We ran DFT-LDA on HfO2 (polar orthorhombic, No. 29) doped with Al and Ta on 3.12% and 3.12% of the cation sites respectively (stress-free, one SQS (Hf30AlTaO64), homogeneous switching, polar layers become spacers and spacers become polar) (remark: the same calculation in r2SCAN+rVV10 missed its lab check; real films switch at far lower fields) and found that its intrinsic coercive field from the maximum slope of the switching path, forward is 17.2 MV/cm and its backward intrinsic coercive field (maximum-slope estimate from the switching path) is 17.6 MV/cm. We ran harmonic transition-state theory on RPBE//rev-vdW-DF2 on CH3OH* → CH3* + OH* on Mo(110) precovered with 6.2 Br atoms/nm² (A = 1.12 nm²) (remark: a structure isn't fully relaxed) and found that its log₁₀ of the forward rate constant kf (s⁻¹) at 200 °C is -1.6, its log₁₀ of the forward rate constant kf (s⁻¹) at 300 °C is 1.1, its log₁₀ of the forward rate constant kf (s⁻¹) at 400 °C is 3.0, its log10 of the backward rate constant in site⁻¹ s⁻¹ at 300 °C and unit coverages is -9.0 and its base-10 logarithm of the reaction probability per incident gas molecule at 300 °C, if not blocked by the layer is -15.8. When a free-standing 0.72 nm thick (100) film of copper in Fm-3m (slab of 4 atomic layers, ordered F adlayer (7.8 atoms/nm²) on the top surface) is calculated with RPBE on rescaled r2SCAN geometries (remark: not checked against measurements), the E_ads per F atom (vs. ½ F2, negative = exothermic, ZPE excluded) is -2.76 eV. We ran DFT-LDA on polar orthorhombic (Pca21) ZrO2 with Sr on 3.12% of the cation sites and compensating vacancies on 1.56% of the O sites ((111) film at +3% biaxial strain, one quasi-random Zr31SrO63 cell, single domain, axis 1 the long one and 3 along the polarization as counted from fluorite) (remark: not checked against measurements) and found that its elastic constant C11 is 283 GPa, its elastic constant C22 is 364 GPa, its elastic constant C33 is 370 GPa, its elastic constant C23 is 118 GPa, its elastic constant C13 is 91 GPa and its elastic constant C12 is 114 GPa. We ran scalar-relativistic r2SCAN on an isolated pair of neutral Al and I atoms (lowest electronic state found, classical scattering by the repulsive part of the potential, Al striking I at rest, by laboratory energy) (remark: not checked against measurements) and found that its nuclear contribution to the stopping cross section at 121 eV is 147 eV Å², its nuclear contribution to the stopping cross section at 364 eV is 255 eV Å², its nuclear contribution to the stopping cross section at 1213 eV is 431 eV Å² and its nuclear contribution to the stopping cross section at 3638 eV is 607 eV Å². When the gas-phase dissociative electron attachment e⁻ + FeOBr → FeO⁻ + Br is calculated with ωB97M-V//ωB97X-D3(BJ) (remark: not checked against measurements; unsure, as CCSD(T) disagrees; spin-contaminated), the thermochemical threshold at 0 K is 1.72 eV. When interstitial N at the coincidence interface of Si-terminated CoSi2(111) with Ti(0001) (one solute atom per 0.86 nm², matched at 7:12 surface cells, rotated by 10.9°, Ti strained by -2.2% and -2.2%) is calculated with RPBE (remark: not checked against measurements; an idealized interface, with no sites tried inside the Ti; the partner has distorted; the interface was relaxed in a higher electronic state), the segregation energy of the most favorable segregation site, with respect to an interstitial site in bulk CoSi2 (negative for binding) is -5.15 eV. When Co(0001) under 3% of biaxial compression is calculated with RPBE, the d-band center of surface-layer Co relative to the Fermi level is -1.43 eV. When O_{P} in gallium(III) phosphide (charge 0, spin 1/2, about C3v symmetry, nucleus: O with 3 Ga at 2.00 Å, part of the defect, 2.9 Å from the atom with the most spin) is calculated with DD-PBE0 on HSE06 geometries, the isotropic part of the ¹⁷O hyperfine tensor is -190 MHz, the anisotropic ¹⁷O hyperfine coupling constant b (A∥ = a + 2b) is -6.69 MHz, the e²qQ/h for ¹⁷O is 6.38 MHz and the local spin population from Voronoi analysis is 0.099 electrons. We ran TASK on r2SCAN+rVV10 geometries on a shorted capacitor of tetragonal (P4mm) PbTiO3 (001) between RuO2-ended SrRuO3(001) electrodes (17 cation planes thick, ending in PbO, cubic perovskite SrRuO3 strained to fit the film, abrupt single-domain model, with Sr in place of all the outermost cations at its top interface, polarized away from the top interface) (remark: the same calculation in HSE06 missed its lab check; sensitive to spin; a band edge is near the Fermi level in r2SCAN+rVV10, so carriers may spill into the film) and found that its electron Schottky barrier height with polarization pointing away from the interface is 1.95 eV, its Φn (P pointing toward the interface) is 0.31 eV, its hole Schottky barrier height with polarization pointing away from the interface is 0.51 eV and its hole Schottky barrier height with polarization pointing toward the interface is 2.15 eV. When an O atom (bonded to 2 In and 2 Ga; 2.80 Å from the defect) at an O vacancy holding two H (charge 0; as two H on metals; the missing O was bonded to 2 In and 1 Zn; nearest metals In at 2.0 Å, Zn at 2.1 Å, In at 2.1 Å, Zn at 3.6 Å and Zn at 3.6 Å) in InGaZnO4 in a low-density amorphous state at 5.53 g/cm³ is calculated with LAK on r2SCAN geometries (remark: such values missed their lab check; a learned potential made the glass), the ¹⁷O quadrupole coupling C_Q (eQV_zz/h) is -1.94 MHz. When the third transition state in the aqueous cleavage of the Ge-Ge bond of GeH2(GeH3)-GeH3 (a cluster model of germanium) by F⁻ with NH4⁺ (3 further explicit waters, etchant at 1 mol/L, its parts already together, direct path with no adduct; at this point: H transfer) is calculated with ωB97M-V/SMD//B3LYP-D4, the IAO charge on the central Ge atom is 0.69 e and the leaving-germanium IAO charge is -0.12 e. When AlN in P63mc (wurtzite structure, in shear on (11-20) along [0001], other stresses relaxed) is calculated with r2SCAN meta-GGA (remark: past the first instability in r2SCAN), the ρv² of the slowest elastic wave under 28% shear strain is -21.2 GPa. We ran HSE06 on r2SCAN geometries on an In atom (bonded to 6 O; 2.61 Å from the defect) at interstitial H (charge +1; as a hydroxyl; nearest metals In at 2.6 Å, Ga at 2.6 Å, In at 2.6 Å, Ga at 2.6 Å and In at 2.9 Å) in amorphous multicomponent oxide with In, Ga and Zn cations in a mole ratio of 2:1:1 (remark: such values missed their lab check, which had only other elements; a learned potential made the glass; includes a lasting rearrangement of the glass) and found that its ¹¹⁵In nuclear quadrupole coupling constant (C_Q) is -113 MHz. When CsCl-type ScRu is calculated with HSE06 hybrid DFT (remark: not checked against measurements), the G/A (ballistic) across (001) is 0.916 ×10¹⁵ S/m², the G/A (ballistic) across (110) is 1.05 ×10¹⁵ S/m², the G/A (ballistic) across (111) is 1.10 ×10¹⁵ S/m² and the average Sharvin conductance per unit area over all plane orientations is 1.03 ×10¹⁵ S/m². When a C atom (bonded to 3 H and C; C-C 1.52 Å; one of 2 alike) of intact adsorbed AlEt3 on adsorbate-free Ru (0001) facet (areal coverage of 0.99 per square nanometer) is calculated with PBEsol ΔSCF on r2SCAN+rVV10 geometries (remark: its lab check passed, but had no case like this; partly dissociated, with a bond stretched by over 18%), the C 1s binding energy (referenced to the Fermi level, calibrated to one measured line) is 284.29 eV. When an O atom (bonded to 1 H at 0.97 Å, 1 Al at 1.80 Å and 1 Zn at 2.01 Å; bonded to the added H; 0.1 Å into the amorphous InGaZn4O7 from the interface) at C on O's site with added H (charge 0; spin moment 1 μB; 1.4 Å into the amorphous InGaZn4O7 from the interface) in a stack of amorphous Al2O3 on an amorphous InGaZn4O7 substrate is calculated with PBEsol ΔSCF on HSE06 geometries (remark: atoms' shifts narrowly missed their lab check; one small model of the interface; includes a wider rearrangement of the stack; a lower structure may be missing), the initial-state component of the O 1s binding-energy shift, referenced to the average peak position inside the pristine a-InGaZn4O7 is 0.98 eV and the final-state shift ΔEFS(O 1s) vs. the mean line inside a-InGaZn4O7 without the defect is 1.17 eV. When a pair of neutral Ti and Cr atoms in vacuum (lowest state found, impact parameter b = 0, vs. Ecm) is calculated with scalar-relativistic PBE0 (remark: not checked against measurements), the classical turning point at 1000 eV is 0.4997 angstrom and the classical turning point at 3000 eV is 0.3342 angstrom. We ran HSE06 (partly with r2SCAN force constants) + T-matrix and Boltzmann transport on Be_{C} in 4H-silicon carbide (polytype 4H, site C(k), defect charge +4, Be relaxed off-site (akin to interstitial + adjacent vacancy), scattering by free carriers excluded, direction-averaged) (remark: the same calculation in r2SCAN missed its lab check on dopants that give free carriers; the defect's scattering is probably a little low; from a small supercell, whose images affect the defect strongly) and found that its n_defect for a 10% reduction in κL at 300 K is 3e+18 cm^-3 and its n_defect for a 50% reduction in κL at 300 K is 5.7e+19 cm^-3. When Pb_i in amorphous InGaZnO4 (charge q = +3, EF − E_VBM = Eg/2, mean of the per-cell minimum-energy sites) is calculated with r2SCAN+rVV10 on r2SCAN geometries (remark: not checked against measurements; a learned potential made the glass), the E_sol vs. bulk Pb is -1.22 eV and the insertion energy relative to an isolated Pb atom is -4.32 eV. We ran DFT (PBEsol) on an adsorbed Ni atom on Al-terminated NiAl(210) (CsCl type) (most stable termination, unreconstructed) (remark: not checked against measurements) and found that its effective formation energy at 300 °C relative to the stoichiometric bulk crystal is 0.54 eV. We ran rev-vdW-DF2 on the reaction CH2C* → CH2* + C* on Si-terminated HfSi(210) (axes b < c < a) (remark: this method missed its lab check) and found that its activation energy from the adsorbed reactant is 2.05 eV. When MoO2N* → MoO2* + N* on the Mo/N-terminated β-Mo2N(001) surface is calculated with rev-vdW-DF2, the Mo–N distance in the transition state, breaking bond is 2.71 angstrom, the imaginary frequency of the transition state (magnitude, rigid slab) is 77 cm^-1, the q_ads(TS), net Bader charge is -1.84 e and the zero-point energy contribution to the forward activation barrier is -0.04 eV. When a pair of neutral Sb and Hf atoms in vacuum (lowest electronic state found, relative to the separated-atom limit) is calculated with scalar-relativistic PBE0 (remark: not checked against measurements), the interaction potential at an internuclear distance of 0.4 Å is 8095.8 eV, the interaction potential at an internuclear distance of 0.45 Å is 5568.5 eV, the interaction potential at an internuclear distance of 0.5 Å is 3947.4 eV, the interaction potential at an internuclear distance of 0.6 Å is 2140.6 eV, the interaction potential at an internuclear distance of 0.7 Å is 1224.1 eV and the interaction potential at an internuclear distance of 0.8 Å is 720.6 eV.